{"formula": "Au2CuAl", "sg": "Cmmm", "xc": "r²SCAN-L", "density of states within about 0.2 eV of the Fermi level [states/eV per atom]": 0.267, "mean Fermi velocity [10⁵ m/s]": 11.24}